{"compound": "low-density amorphous InGaZnO4 (4.75 g/cm³)", "system": "O atom (bonded to 2 Ga and 1 Zn at 1.87 to 2.03 Å), quenched structure 5, no defects", "method": "r2SCAN with semicore states", "remark": "such values missed their lab check; a learned potential made the glass; the sign means little, as η is near 1", "¹⁷O QCC (C_Q) [MHz]": 5.13}